Computed values

When Pb4TeBr6 [Cm] is calculated with r2SCAN+rVV10, the mean atoms-in-molecules (AIM) charge on Pb is 1.12 e, the mean atoms-in-molecules (AIM) charge on Te is -0.70 e and the mean atoms-in-molecules (AIM) charge on Br is -0.63 e.
When Bi2CoO5 [C2/c] is calculated with r2SCAN+U, the Co spin moment magnitude (with SOC) is 2.75 μB.
When Sc3Sb2S [P-3m1] is calculated with DFT (r2SCAN), the minimum scandium–sulfur bond distance d_min is 2.70 angstrom and the minimum scandium–antimony bond distance d_min is 2.90 angstrom.
When V2CrGa2 [C2/m] is calculated with DFT (r2SCAN), the shortest V–V bond length is 2.50 angstrom, the minimum chromium–gallium bond distance d_min is 2.53 angstrom and the minimum vanadium–chromium bond distance d_min is 2.57 angstrom.
We ran DFT (r2SCAN) on LaMg4Zn2 [P42/mnm] and found that its reflectance dip wavelength is 410 nm and its reflectance at the local minimum of the reflection spectrum is 60 %.
We ran r2SCAN+U+rVV10 on MoN2F4 [P-1] and found that its m_n* at 5° to the bc-plane normal is 30 m_e.
We ran hybrid DFT (HSE06) on Ba5SnTe6 [C2/m] and found that its calculated energy gap is 2.30 eV.
We ran r2SCAN+rVV10 on RbAuI2Br2 [P21/c] and found that its density of states effective mass for electrons is 2.9 m_e, its N_c at 300 K is 1.2e+20 cm^-3, its energy difference between the first and second conduction bands is 0.00 eV, its effective hole mass is 0.99 m_e, its hole DOS mass m_dh is 6.4 m_e and its VB effective density of states at 300 K is 4.1e+20 cm^-3.